{"compound": "orthorhombic NaO4Cl(001) surface", "system": "slab thickness = 7.1 Å", "method": "PW91", "computed band gap Eg [eV]": 5.81}